DFT results

With GGA-PBEsol, we obtain for a (010)-oriented orthorhombic PbZrS3 surface (space group Pnma) (3.7 Å film) an electron affinity of 4.07 eV. Calculations on a (0001)-oriented beta-tin nitride surface (space group P6_3/m) (6.9 Å film) with GGA-PBEsol yield an electron affinity of 5.06 eV.